compound, case, method, remark, equilibrium defect charge state across the full band gap of In0.5Ga0.5As [e]
an O vacancy near the interface of Al2O3 on As-terminated In0.5Ga0.5As(001), "5.2 Å into the amorphous Al2O3 from interface 1, the upper As-terminated (001) face of In0.5Ga0.5As against Al2O3, at a site bonded to 3 Al", r²SCAN, one site in one model; shallow levels aren't counted; a lower structure may be missing, 2
As vacancy near the pseudomorphic In0.5Ga0.5As/InP(001) interface, "0.8 Å into the In0.5Ga0.5As from interface 1, at a site bonded to 1 Ga + 3 In", HISS, one site in one model; shallow levels aren't counted, 1